{"formula": "tetragonal NbFe3Al6", "sg": "P4mm", "xc": "r2SCAN", "maximum local magnetic moment [Bohr magnetons]": 0.82, "magnetisation μ0M [T]": 0.00, "modulus of the electron spin polarization P(EF) [%]": 7}
{"formula": "orthorhombic Sr4FeO5", "sg": "Cmcm", "xc": "r²SCAN+U", "net spin moment [μB/atom]": 0.00}